Relaxed structures from a DFT study of interstitial O near the interface of Al2O3 on 4H-SiC(0001)

They can include metastable forms and reference structures, such as a clean host or a free molecule. Learned potentials proposed many of the starting structures, and made any amorphous part.

A periodic cell (Al50C75H4O82Si75, charge -2), relaxed in r2SCAN:
286
Lattice="11.0974 0 0 -0.4268 11.0892 0 0.2194 0.2714 24.2736" pbc="T T T"
C 8.162 0.771 0.122
C 0.028 0.042 0.209
C 10.318 3.052 0.17
C 7.306 3.732 0.207
C 4.277 4.426 0.178
C 6.468 6.64 0.233
C 3.412 7.507 0.248
C 0.402 8.175 0.201
C 5.561 9.608 0.195
C 5.163 1.495 0.319
C 2.566 10.455 0.27
C 2.219 2.318 0.373
C 1.288 5.197 0.35
C 9.439 5.955 0.425
C 8.608 8.873 0.352
Si 4.723 6.175 0.749
Si 6.475 0.242 0.797
Si 0.447 1.801 0.809
Si 8.6 2.495 0.76
Si 5.6 3.253 0.827
Si 1.681 6.987 0.826
Si 6.848 8.379 0.838
Si 0.846 9.872 0.843
Si 8.98 10.655 0.849
Si 7.715 5.429 0.897
Si 3.897 9.193 0.891
Si 3.478 1.047 0.977
Si 2.633 4.033 0.994
Si 10.691 4.706 1.003
Si 9.88 7.674 0.997
C 6.455 0.276 2.731
C 0.477 1.768 2.739
C 8.591 2.501 2.715
C 5.593 3.249 2.748
C 4.717 6.209 2.707
C 3.462 1.032 2.827
C 2.609 4.001 2.846
C 7.718 5.452 2.792
C 1.738 6.942 2.756
C 6.87 8.414 2.753
C 3.87 9.184 2.778
C 0.893 9.902 2.757
C 9.005 10.644 2.762
C 10.708 4.712 2.855
C 9.87 7.676 2.858
Si 1.74 0.532 3.396
Si 9.859 1.279 3.376
Si 6.884 2.008 3.355
Si 3.903 2.765 3.425
Si 0.896 3.48 3.429
Si 8.988 4.212 3.415
Si 6.003 4.978 3.379
Si 3.031 5.738 3.404
Si 0.05 6.448 3.445
Si 8.143 7.183 3.411
Si 5.159 7.928 3.371
Si 2.166 8.67 3.393
Si 10.284 9.418 3.409
Si 7.3 10.142 3.381
Si 4.331 10.888 3.411
C 1.75 0.537 5.298
C 9.863 1.283 5.289
C 6.874 2.012 5.276
C 3.894 2.758 5.315
C 0.902 3.486 5.318
C 8.998 4.225 5.312
C 6.008 4.98 5.287
C 3.032 5.725 5.305
C 0.05 6.449 5.332
C 8.147 7.193 5.307
C 5.16 7.932 5.286
C 2.174 8.67 5.298
C 10.29 9.422 5.306
C 7.3 10.146 5.289
C 4.318 10.888 5.306
Si 6.452 0.289 5.919
Si 3.459 1.03 5.924
Si 0.473 1.765 5.928
Si 8.574 2.502 5.922
Si 5.604 3.253 5.915
Si 2.61 3.994 5.926
Si 10.713 4.72 5.935
Si 7.719 5.467 5.917
Si 4.738 6.213 5.925
Si 1.754 6.948 5.94
Si 9.859 7.694 5.924
Si 6.868 8.426 5.923
Si 3.883 9.163 5.926
Si 0.9 9.903 5.927
Si 9.005 10.648 5.918
C 6.443 0.285 7.813
C 3.46 1.036 7.814
C 0.48 1.767 7.817
C 8.569 2.5 7.818
C 5.607 3.258 7.806
C 2.612 3.994 7.816
C 10.716 4.723 7.821
C 7.731 5.474 7.8
C 4.742 6.215 7.817
C 1.755 6.946 7.827
C 9.862 7.702 7.806
C 6.869 8.428 7.817
C 3.879 9.168 7.827
C 0.907 9.9 7.818
C 9.005 10.65 7.809
Si 5.173 1.53 8.434
Si 10.281 2.989 8.438
Si 7.311 3.764 8.447
Si 4.322 4.488 8.44
Si 9.438 5.98 8.434
Si 10.721 11.127 8.438
Si 8.14 0.77 8.457
Si 2.191 2.271 8.451
Si 1.33 5.22 8.455
Si 6.456 6.698 8.453
Si 3.458 7.442 8.464
Si 0.471 8.176 8.456
Si 8.577 8.929 8.453
Si 5.588 9.649 8.469
Si 2.603 10.409 8.469
C 5.176 1.546 10.308
C 10.266 2.976 10.32
C 4.325 4.484 10.335
C 9.456 5.999 10.3
C 6.465 6.693 10.335
C 0.479 8.173 10.348
C 8.577 8.942 10.344
C 10.728 11.122 10.32
C 8.119 0.757 10.368
C 2.2 2.285 10.362
C 7.324 3.785 10.356
C 1.332 5.211 10.356
C 3.448 7.438 10.364
C 5.573 9.636 10.374
C 2.601 10.428 10.384
Si 0.481 1.764 10.915
Si 8.545 2.49 10.905
Si 5.625 3.266 10.916
Si 10.695 4.726 10.918
Si 6.385 0.271 11.004
Si 3.487 1.077 10.993
Si 2.62 4.011 10.961
Si 7.788 5.527 11.012
Si 4.762 6.215 10.953
Si 1.737 6.929 10.986
Si 9.862 7.714 10.971
Si 6.871 8.409 11.003
Si 3.861 9.159 10.981
Si 0.89 9.889 10.983
Si 9.024 10.657 10.951
H 0.529 1.7 12.386
H 4.747 6.189 12.44
O 10.611 4.684 12.493
O 6.122 0.274 12.615
O 8.392 2.415 12.557
O 5.629 3.232 12.583
O 2.77 4.038 12.64
O 8.014 5.667 12.638
O 1.773 6.92 12.639
O 9.758 7.879 12.622
O 6.914 8.253 12.595
O 3.698 9.246 12.635
O 0.817 9.72 12.632
O 9.221 10.775 12.612
O 3.635 1.201 12.666
Al 4.195 10.822 13.54
Al 4.059 2.976 13.56
Al 9.364 4.174 13.626
Al 8.11 7.378 13.565
Al 2.059 8.542 13.712
Al 10.122 9.417 13.737
Al 9.475 1.118 13.772
Al 6.889 2.432 13.811
O 10.322 2.651 14.047
Al 2.483 5.419 14
O 7.89 1.043 14.589
O 7.777 3.798 14.586
O 8.676 8.852 14.589
O 2.705 10.171 14.633
O 5.18 2.055 14.651
O 3.94 4.438 14.729
O 2.879 7.092 14.694
O 1.858 1.563 14.915
O 9.75 5.339 14.913
O 0.458 9.017 14.874
O 10.125 11.219 14.911
O 1.202 4.533 14.989
Al 0.648 2.801 15.081
Al 1.07 10.927 15.136
O 7.544 6.789 15.201
O 5.08 10.551 15.166
Al 8.003 5.161 15.75
Al 6.654 11.15 15.773
Al 0.003 5.466 16.084
Al 8.102 8.312 16.197
Al 4.826 1.417 16.266
Al 3.723 9.742 16.256
Al 4.556 4.494 16.398
Al 2.883 7.207 16.459
O 10.743 2.414 16.568
O 0.989 6.828 16.561
Al 10.46 0.658 16.698
O 6.367 4.473 16.74
Al 0.415 8.524 16.76
O 2.273 8.844 16.79
O 7.294 9.882 16.772
O 6.503 1.416 16.887
O 4.546 8.106 16.876
O 0.441 10.748 16.878
O 4.25 2.887 17.131
O 9.69 8.132 17.063
O 3.512 11.278 17.096
O 9.246 5.24 17.212
O 3.358 5.602 17.227
Al 6.844 3.001 17.725
O 0.531 4.6 17.671
O 7.324 7.436 17.709
Al 10.127 3.597 17.856
O 9.262 0.414 17.96
O 8.501 2.924 18.192
Al 5.705 7.908 18.214
Al 8.878 6.699 18.252
Al 2.035 5.168 18.419
Al 1.197 10.863 18.541
O 1.931 1.519 18.586
Al 3.485 2.259 18.597
O 0.612 8.832 18.611
Al 7.335 10.486 18.593
O 5.661 9.622 18.876
O 10.611 2.665 19.317
O 2.649 3.723 19.285
Al 9.13 1.599 19.378
O 6.147 3.53 19.366
Al 10.122 9.136 19.431
O 2.577 10.136 19.399
O 4.686 1.24 19.496
O 5.449 6.517 19.493
O 9.911 7.304 19.531
O 7.353 0.956 19.608
O 8.25 5.553 19.613
Al 4.282 10.517 19.586
O 10.84 10.903 19.553
O 1.805 6.447 19.674
O 8.327 9.451 19.656
Al 1.908 8.359 19.756
Al 1.187 2.695 19.892
Al 6.593 5.185 19.875
Al 6.018 2.06 20.441
O 3.551 8.231 20.447
Al 9.448 6.227 20.89
Al 4.481 6.921 20.985
O 0.799 4.102 21.107
O 9.592 1.107 21.169
O 1.586 1.415 21.157
O 10.189 9.405 21.258
Al 10.761 11.31 21.308
Al 1.541 5.748 21.379
O 4.501 10.378 21.411
O 1.43 8.861 21.482
Al 8.447 9.112 21.498
O 4.494 2.591 21.627
O 3.483 5.54 21.619
O 6.517 5.153 21.741
O 8.255 7.311 21.661
O 7.23 2.346 21.841
O 11.03 6.695 21.779
O 5.746 7.89 21.869
O 9.283 4.619 21.969
Al 3.034 9.363 21.964
O 7.245 10.344 22.005
Al 3.068 1.464 22.102
Al 8.284 0.923 22.353
Al 7.689 3.951 22.502
Al -0.012 8.418 22.51
Al 5.709 9.612 22.481
Al 3.965 4.087 22.589
Al 10.913 4.12 22.613
Al 6.88 6.766 22.57
O 2.73 10.955 23.03
O 3.559 8.123 23.105
O -0.205 11.232 23.063
O 2.686 2.807 23.201
O 1.302 5.159 23.2
O 9.192 8.936 23.247
H 5.363 1.765 23.498
H 9.711 6.267 23.61

A periodic cell (Al50C75H4O82Si75), relaxed in r2SCAN:
286
Lattice="11.0974 0 0 -0.4268 11.0892 0 0.2194 0.2714 24.2736" pbc="T T T"
C 8.183 0.78 0.121
C 10.334 3.061 0.219
C 7.32 3.736 0.22
C 4.287 4.428 0.183
C 6.49 6.644 0.227
C 0.444 8.195 0.201
C 5.588 9.617 0.181
C 0.058 0.066 0.295
C 5.179 1.506 0.319
C 3.436 7.503 0.306
C 8.678 8.895 0.259
C 2.595 10.467 0.297
C 2.221 2.324 0.389
C 1.296 5.224 0.374
C 9.464 5.966 0.426
Si 6.489 0.252 0.803
Si 8.612 2.505 0.79
Si 5.612 3.26 0.846
Si 4.745 6.177 0.774
Si 6.893 8.388 0.794
Si 0.464 1.821 0.879
Si 7.736 5.438 0.906
Si 1.705 7.003 0.871
Si 3.929 9.198 0.914
Si 0.878 9.881 0.887
Si 9.002 10.665 0.859
Si 3.498 1.061 0.992
Si 2.642 4.045 1.005
Si 10.709 4.726 1.046
Si 9.919 7.686 0.983
C 6.471 0.286 2.726
C 8.602 2.509 2.725
C 4.739 6.214 2.713
C 6.906 8.427 2.717
C 3.476 1.049 2.834
C 0.492 1.788 2.776
C 5.605 3.259 2.753
C 7.735 5.461 2.792
C 1.75 6.957 2.78
C 9.884 7.694 2.841
C 3.894 9.196 2.787
C 0.916 9.913 2.78
C 9.021 10.653 2.758
C 2.619 4.016 2.851
C 10.719 4.728 2.879
Si 1.758 0.546 3.419
Si 9.87 1.29 3.393
Si 6.894 2.017 3.366
Si 3.914 2.781 3.438
Si 8.998 4.223 3.431
Si 6.02 4.986 3.391
Si 3.048 5.75 3.418
Si 8.162 7.194 3.407
Si 5.187 7.937 3.364
Si 2.188 8.681 3.414
Si 10.3 9.428 3.418
Si 7.315 10.151 3.379
Si 4.346 10.902 3.418
Si 0.911 3.499 3.458
Si 0.061 6.466 3.461
C 1.759 0.548 5.308
C 9.87 1.292 5.294
C 6.883 2.022 5.277
C 3.902 2.771 5.32
C 0.911 3.501 5.334
C 9.007 4.237 5.319
C 6.02 4.989 5.29
C 3.045 5.736 5.312
C 0.057 6.463 5.338
C 8.158 7.203 5.301
C 5.178 7.941 5.276
C 2.189 8.68 5.308
C 10.299 9.43 5.306
C 7.309 10.154 5.282
C 4.327 10.9 5.305
Si 6.46 0.297 5.917
Si 3.469 1.041 5.927
Si 0.479 1.776 5.936
Si 8.58 2.514 5.928
Si 5.613 3.263 5.921
Si 2.62 4.006 5.938
Si 10.719 4.734 5.946
Si 7.729 5.479 5.925
Si 4.752 6.223 5.928
Si 1.764 6.958 5.947
Si 9.866 7.703 5.93
Si 6.878 8.434 5.922
Si 3.899 9.172 5.926
Si 0.909 9.911 5.933
Si 9.012 10.656 5.919
C 6.446 0.295 7.804
C 3.465 1.044 7.81
C 0.48 1.776 7.819
C 8.573 2.516 7.818
C 5.612 3.268 7.809
C 2.617 4.003 7.824
C 10.718 4.734 7.828
C 7.736 5.486 7.808
C 4.75 6.224 7.819
C 1.76 6.951 7.831
C 9.866 7.707 7.808
C 6.872 8.435 7.813
C 3.89 9.174 7.823
C 0.909 9.905 7.817
C 9.007 10.658 7.804
Si 8.141 0.786 8.44
Si 5.176 1.54 8.426
Si 2.191 2.277 8.445
Si 10.284 3 8.441
Si 4.328 4.496 8.442
Si 9.44 5.986 8.445
Si 8.578 8.932 8.442
Si 10.722 11.133 8.434
Si 7.313 3.776 8.455
Si 1.33 5.225 8.459
Si 6.46 6.708 8.46
Si 3.466 7.449 8.46
Si 0.475 8.179 8.454
Si 5.597 9.661 8.465
Si 2.61 10.413 8.454
C 8.115 0.778 10.337
C 5.171 1.554 10.298
C 10.267 2.987 10.325
C 4.324 4.491 10.339
C 9.454 6.003 10.315
C 6.465 6.703 10.35
C 0.481 8.17 10.349
C 8.571 8.94 10.322
C 10.722 11.122 10.316
C 2.193 2.285 10.354
C 7.318 3.796 10.371
C 1.326 5.211 10.363
C 3.453 7.444 10.36
C 5.581 9.655 10.376
C 2.604 10.427 10.361
Si 0.473 1.764 10.908
Si 8.547 2.5 10.896
Si 5.616 3.269 10.922
Si 2.618 4.008 10.945
Si 10.689 4.731 10.942
Si 8.997 10.657 10.91
Si 6.398 0.298 10.981
Si 3.48 1.072 10.957
Si 7.786 5.537 11.033
Si 4.761 6.221 10.955
Si 1.746 6.925 10.97
Si 9.856 7.723 10.963
Si 6.873 8.423 11.005
Si 3.869 9.167 10.962
Si 0.896 9.892 10.954
H 0.515 1.704 12.383
H 4.728 6.191 12.446
O 10.585 4.687 12.525
O 6.163 0.366 12.612
O 3.608 1.171 12.637
O 8.405 2.427 12.554
O 5.596 3.2 12.598
O 2.758 4.025 12.627
O 1.816 6.887 12.637
O 9.748 7.898 12.615
O 6.918 8.283 12.603
O 3.729 9.26 12.616
O 0.856 9.717 12.604
O 9.092 10.742 12.552
O 8.014 5.682 12.669
Al 4.004 2.923 13.548
Al 4.225 10.847 13.476
Al 9.324 4.147 13.635
Al 8.118 7.42 13.564
Al 9.526 1.073 13.746
Al 6.884 2.355 13.745
Al 2.011 8.518 13.666
Al 10.141 9.456 13.686
Al 2.513 5.434 13.927
O 10.301 2.644 14.085
O 10.404 11.144 14.505
O 7.929 1.027 14.603
O 5.089 1.939 14.636
O 7.707 3.77 14.576
O 8.717 8.876 14.624
O 2.688 10.166 14.588
O 3.903 4.403 14.722
O 2.863 7.099 14.731
O 0.463 8.832 14.78
O 1.958 1.678 14.942
Al 1.051 11.045 14.901
O 1.227 4.556 14.954
O 9.723 5.265 15.016
Al 0.637 2.817 15.069
O 5.143 10.416 15.082
O 7.57 6.826 15.226
Al 7.888 5.143 15.708
Al 6.644 11.155 15.756
Al 0.086 5.487 15.971
Al 3.822 9.6 16.033
Al 8.129 8.368 16.223
Al 4.689 1.384 16.251
Al 4.419 4.441 16.399
Al 2.816 7.165 16.491
O 10.747 2.414 16.597
O 0.936 6.884 16.611
Al 0.35 8.599 16.584
O 6.202 4.436 16.724
O 0.532 10.714 16.697
O 2.258 8.883 16.787
O 7.342 9.967 16.83
O 6.357 1.356 16.877
O 4.499 8.029 16.869
O 3.468 11.09 16.98
O 4.12 2.82 17.177
O 9.707 8.478 17.169
Al 10.877 0.827 17.332
O 8.868 5.103 17.27
O 3.218 5.538 17.254
O 0.318 4.671 17.604
Al 6.712 2.964 17.657
O 7.29 7.425 17.714
Al 9.918 3.629 17.77
Al 1.949 10.376 17.836
O 8.368 2.731 18.06
Al 5.656 7.854 18.227
O 9.531 0.305 18.341
Al 1.834 5.16 18.396
Al 8.561 6.401 18.384
O 2.217 1.015 18.454
Al 7.349 10.428 18.632
O 0.853 1.364 18.737
Al 3.462 2.279 18.721
O 0.585 9.054 18.662
O 5.688 9.548 18.886
Al 9.933 8.828 19.023
O 2.33 3.562 19.196
O 2.83 9.844 19.247
Al 8.987 1.662 19.45
O 10.307 2.931 19.413
O 6.031 3.466 19.356
O 9.845 7.073 19.388
O 4.655 1.172 19.496
O 5.359 6.489 19.527
O 7.306 0.881 19.642
O 8.252 9.244 19.589
Al 4.392 10.459 19.647
O 1.7 6.431 19.658
O 8.086 5.441 19.782
Al 1.821 8.402 19.855
Al 0.873 2.787 20.028
Al 6.416 5.102 19.963
Al 5.971 2.017 20.47
O 3.343 8.073 20.709
Al 9.452 6.216 20.942
O 10.217 9.656 20.943
O 1.519 1.389 21.099
Al 4.448 6.877 21.089
O 9.639 1.118 21.175
O 0.723 4.152 21.187
Al 1.533 5.786 21.41
Al 8.522 9.166 21.404
O 4.516 10.303 21.426
O 1.379 9.18 21.509
Al 10.764 11.324 21.476
O 4.438 2.546 21.605
O 3.448 5.445 21.598
O -0.04 6.86 21.706
O 8.3 7.362 21.683
O 7.256 2.358 21.799
O 6.437 5.14 21.804
O 5.748 7.877 21.867
O 9.28 4.681 22.034
O 7.284 10.348 21.96
Al 2.986 1.452 22.136
Al 3.037 9.337 22.07
Al 8.299 0.927 22.378
Al 7.677 3.964 22.534
Al 0.012 8.54 22.513
Al 5.763 9.597 22.486
Al 3.96 4.054 22.625
Al 6.904 6.782 22.573
Al 10.89 4.166 22.724
O 0.35 0.276 23.145
O 9.359 9.109 23.115
O 2.779 10.973 23.051
O 2.626 2.825 23.193
O 1.24 5.258 23.217
O 3.537 8.051 23.159
H 5.367 1.767 23.498
H 9.738 6.283 23.612

A periodic cell (Al50C75H4O82Si75), relaxed in r2SCAN:
286
Lattice="11.0974 0 0 -0.4268 11.0892 0 0.2194 0.2714 24.2736" pbc="T T T"
C 8.183 0.78 0.121
C 10.334 3.061 0.219
C 7.32 3.735 0.22
C 4.287 4.427 0.182
C 6.49 6.644 0.227
C 0.444 8.195 0.201
C 5.588 9.616 0.181
C 0.058 0.066 0.295
C 5.179 1.506 0.319
C 3.436 7.503 0.306
C 8.678 8.895 0.259
C 2.595 10.466 0.298
C 2.221 2.324 0.389
C 1.297 5.223 0.374
C 9.464 5.966 0.426
Si 6.489 0.252 0.803
Si 8.612 2.505 0.79
Si 5.613 3.26 0.846
Si 4.745 6.177 0.774
Si 6.893 8.388 0.794
Si 0.464 1.821 0.879
Si 7.736 5.438 0.906
Si 1.706 7.003 0.871
Si 3.929 9.198 0.914
Si 0.879 9.881 0.887
Si 9.002 10.664 0.86
Si 3.498 1.061 0.992
Si 2.642 4.045 1.005
Si 10.709 4.726 1.046
Si 9.919 7.685 0.983
C 6.471 0.286 2.726
C 8.602 2.509 2.725
C 4.739 6.214 2.713
C 6.906 8.427 2.717
C 3.476 1.049 2.834
C 0.492 1.788 2.776
C 5.605 3.258 2.753
C 7.735 5.46 2.792
C 1.75 6.956 2.78
C 9.884 7.694 2.841
C 3.894 9.196 2.787
C 0.916 9.912 2.78
C 9.021 10.652 2.758
C 2.619 4.016 2.851
C 10.719 4.728 2.879
Si 1.758 0.546 3.419
Si 9.87 1.29 3.393
Si 6.894 2.017 3.366
Si 3.914 2.78 3.438
Si 8.998 4.223 3.431
Si 6.02 4.986 3.391
Si 3.048 5.75 3.418
Si 8.162 7.194 3.407
Si 5.187 7.937 3.364
Si 2.188 8.68 3.415
Si 10.3 9.428 3.418
Si 7.315 10.15 3.379
Si 4.346 10.901 3.418
Si 0.911 3.499 3.458
Si 0.061 6.466 3.461
C 1.759 0.547 5.308
C 9.869 1.292 5.294
C 6.883 2.021 5.277
C 3.902 2.771 5.32
C 0.911 3.501 5.334
C 9.007 4.236 5.319
C 6.021 4.989 5.29
C 3.045 5.736 5.312
C 0.057 6.463 5.338
C 8.158 7.203 5.301
C 5.177 7.941 5.276
C 2.189 8.68 5.308
C 10.299 9.43 5.306
C 7.309 10.153 5.282
C 4.327 10.899 5.305
Si 6.46 0.297 5.917
Si 3.469 1.041 5.927
Si 0.479 1.776 5.936
Si 8.58 2.514 5.928
Si 5.613 3.263 5.921
Si 2.62 4.005 5.938
Si 10.719 4.733 5.946
Si 7.729 5.479 5.925
Si 4.752 6.223 5.928
Si 1.764 6.958 5.947
Si 9.867 7.702 5.93
Si 6.878 8.434 5.922
Si 3.899 9.172 5.926
Si 0.909 9.911 5.933
Si 9.012 10.656 5.919
C 6.447 0.294 7.804
C 3.465 1.043 7.81
C 0.48 1.775 7.819
C 8.573 2.516 7.818
C 5.612 3.268 7.809
C 2.617 4.003 7.823
C 10.718 4.733 7.828
C 7.736 5.485 7.808
C 4.75 6.223 7.819
C 1.76 6.95 7.831
C 9.866 7.706 7.808
C 6.872 8.435 7.813
C 3.89 9.174 7.823
C 0.909 9.905 7.817
C 9.007 10.657 7.804
Si 8.141 0.786 8.441
Si 5.176 1.54 8.426
Si 2.192 2.276 8.445
Si 10.284 3 8.441
Si 4.328 4.496 8.442
Si 9.44 5.986 8.445
Si 8.578 8.932 8.442
Si 10.723 11.133 8.434
Si 7.313 3.776 8.455
Si 1.33 5.225 8.459
Si 6.46 6.708 8.46
Si 3.466 7.449 8.46
Si 0.475 8.179 8.454
Si 5.597 9.661 8.465
Si 2.61 10.413 8.454
C 8.116 0.778 10.338
C 5.171 1.553 10.298
C 10.268 2.987 10.325
C 4.324 4.49 10.339
C 9.454 6.003 10.315
C 6.465 6.702 10.35
C 0.481 8.169 10.349
C 8.571 8.939 10.322
C 10.722 11.122 10.316
C 2.193 2.285 10.354
C 7.318 3.796 10.371
C 1.326 5.211 10.363
C 3.453 7.444 10.36
C 5.581 9.655 10.376
C 2.604 10.427 10.361
Si 0.473 1.764 10.908
Si 8.547 2.499 10.896
Si 5.616 3.269 10.922
Si 2.618 4.008 10.944
Si 10.689 4.731 10.942
Si 8.997 10.657 10.91
Si 6.398 0.298 10.981
Si 3.48 1.072 10.957
Si 7.786 5.537 11.033
Si 4.761 6.22 10.955
Si 1.746 6.924 10.97
Si 9.856 7.723 10.963
Si 6.873 8.422 11.005
Si 3.869 9.166 10.962
Si 0.897 9.892 10.953
H 0.515 1.704 12.382
H 4.728 6.191 12.446
O 10.584 4.686 12.525
O 6.164 0.366 12.612
O 3.608 1.171 12.636
O 8.405 2.427 12.554
O 5.596 3.2 12.598
O 2.758 4.025 12.626
O 1.816 6.887 12.637
O 9.748 7.897 12.615
O 6.918 8.282 12.604
O 3.729 9.26 12.616
O 0.856 9.716 12.604
O 9.092 10.742 12.551
O 8.014 5.681 12.669
Al 4.003 2.922 13.547
Al 4.225 10.847 13.477
Al 9.323 4.145 13.634
Al 8.119 7.42 13.564
Al 9.527 1.072 13.745
Al 6.884 2.353 13.743
Al 2.011 8.518 13.666
Al 10.142 9.455 13.686
Al 2.513 5.434 13.926
O 10.301 2.643 14.086
O 10.405 11.143 14.504
O 7.93 1.026 14.603
O 5.088 1.937 14.635
O 7.706 3.77 14.575
O 8.717 8.876 14.624
O 2.688 10.166 14.588
O 3.903 4.402 14.722
O 2.863 7.099 14.731
O 0.463 8.829 14.779
O 1.959 1.679 14.942
Al 1.052 11.047 14.901
O 1.227 4.557 14.953
O 9.723 5.264 15.016
Al 0.637 2.817 15.069
O 5.143 10.415 15.082
O 7.571 6.826 15.226
Al 7.888 5.142 15.707
Al 6.644 11.154 15.755
Al 0.086 5.486 15.971
Al 3.822 9.6 16.032
Al 8.13 8.367 16.222
Al 4.689 1.384 16.251
Al 4.419 4.441 16.398
Al 2.817 7.165 16.491
O 10.748 2.413 16.597
O 0.936 6.883 16.611
Al 0.35 8.598 16.583
O 6.202 4.435 16.724
O 0.533 10.714 16.697
O 2.258 8.883 16.786
O 7.342 9.967 16.83
O 6.357 1.355 16.876
O 4.499 8.028 16.869
O 3.469 11.09 16.98
O 4.119 2.819 17.176
O 9.707 8.478 17.168
Al 10.878 0.826 17.332
O 8.868 5.102 17.27
O 3.218 5.537 17.254
O 0.318 4.671 17.603
Al 6.712 2.964 17.657
O 7.29 7.425 17.714
Al 9.919 3.629 17.77
Al 1.95 10.375 17.836
O 8.369 2.731 18.06
Al 5.656 7.854 18.227
O 9.532 0.305 18.341
Al 1.834 5.159 18.396
Al 8.561 6.401 18.384
O 2.218 1.013 18.457
Al 7.349 10.428 18.632
O 0.854 1.362 18.738
Al 3.462 2.279 18.722
O 0.585 9.054 18.662
O 5.689 9.548 18.886
Al 9.933 8.828 19.023
O 2.33 3.561 19.195
O 2.832 9.842 19.245
Al 8.987 1.661 19.45
O 10.308 2.931 19.413
O 6.031 3.466 19.356
O 9.845 7.073 19.388
O 4.655 1.171 19.496
O 5.359 6.489 19.527
O 7.306 0.88 19.642
O 8.252 9.244 19.589
Al 4.392 10.458 19.647
O 1.7 6.43 19.657
O 8.086 5.441 19.782
Al 1.821 8.402 19.855
Al 0.874 2.787 20.028
Al 6.417 5.102 19.963
Al 5.971 2.017 20.47
O 3.341 8.072 20.711
Al 9.452 6.216 20.942
O 10.217 9.656 20.942
O 1.519 1.389 21.099
Al 4.448 6.877 21.089
O 9.639 1.117 21.174
O 0.723 4.152 21.187
Al 1.534 5.785 21.409
Al 8.522 9.166 21.404
O 4.516 10.302 21.426
O 1.378 9.182 21.509
Al 10.765 11.323 21.476
O 4.438 2.546 21.605
O 3.448 5.444 21.598
O -0.039 6.86 21.705
O 8.3 7.362 21.683
O 7.256 2.358 21.799
O 6.438 5.14 21.805
O 5.748 7.877 21.867
O 9.28 4.68 22.033
O 7.283 10.348 21.96
Al 2.986 1.452 22.136
Al 3.037 9.337 22.07
Al 8.3 0.927 22.378
Al 7.678 3.964 22.534
Al 0.012 8.541 22.512
Al 5.763 9.597 22.486
Al 3.96 4.054 22.625
Al 6.905 6.782 22.574
Al 10.89 4.166 22.724
O 0.35 0.275 23.145
O 9.358 9.109 23.115
O 2.779 10.973 23.052
O 2.626 2.825 23.193
O 1.24 5.258 23.217
O 3.538 8.051 23.16
H 5.368 1.767 23.498
H 9.738 6.282 23.612
